At the r2SCAN+rVV10 level, the NiSb(10-11)/RbNdO<sub>2</sub>(10-14) interface shows a minimum distance across the interface d<sub>min</sub> of 1.82 Å and an interface dipole (ID) of 2.41 eV. According to r2SCAN+rVV10, the Pd<sub>13</sub>Te<sub>3</sub>(111)/ThIr<sub>5</sub>(0001) interface has a work of separation per unit area of 3.91 J/m², a minimum distance across the interface d<sub>min</sub> of 2.63 Å and a work function difference (film minus the substrate) of -0.809 eV. According to r2SCAN+rVV10, the TlCl(110)/trigonal SiO<sub>2</sub>(10-10) interface has a minimum distance across the interface d<sub>min</sub> of 2.10 Å. According to r2SCAN+rVV10 with HSE06 band edges, MgAl<sub>2</sub>O<sub>4</sub>(110) deposited on CsCl(110) has a VBM of the film relative to the substrate of 0.0121 eV and a CBM of the film relative to the substrate of 0.694 eV. According to r2SCAN+rVV10 with HSE06 band edges, WB(001)/cubic ZrO<sub>2</sub>(111) (remark: this method failed a lab check: a barrier's change between two metals on one substrate) has an electron Schottky barrier of 1.73 eV and a hole Schottky barrier of 3.27 eV. According to r2SCAN+rVV10 with HSE06 band edges, Co<sub>2</sub>FeGa(111)/BaMg<sub>2</sub>As<sub>2</sub>(0001) (remark: this method failed a lab check: a barrier's change between two metals on one substrate) has an electron Schottky barrier of 0.251 eV and a hole Schottky barrier of 1.32 eV. According to a dielectric-dependent hybrid with spin–orbit coupling, the BaZrO<sub>3</sub>/BaSnO<sub>3</sub> heterojunction, (001) orientation, at the in-plane lattice constant of BaZr<sub>0.5</sub>Sn<sub>0.5</sub>O<sub>3</sub> (remark: this method failed a lab check: barrier for electrons) has a CBM of the second layer relative to the first layer of -2.47 eV. According to r2SCAN+rVV10 with HSE06 band edges, RbI(100) deposited on Si(100) has a VBM of the film relative to the substrate of -2.51 eV and a CBM of the film relative to the substrate of 0.979 eV.